Simulation summary

(010)-oriented monoclinic CaLa2Ni4Ga2 surface (C2/m), film 6.2 angstroms in thickness | HSE06 | theoretical band gap: 0.00 eV
La2Sc2Ge2N (I4/mmm), (100) surface, 4.4 Å film | HSE06 | theoretical band gap: 0.00 eV
(11-20)-oriented trigonal Ir2Rh7 surface (P-31m), film 4.6 angstroms in thickness | r2SCAN | theoretical band gap: 0.00 eV
(111)-oriented cubic Rh3Ga surface (Pm-3m), film 13.1 angstroms in thickness | AM05 | theoretical band gap: 0.00 eV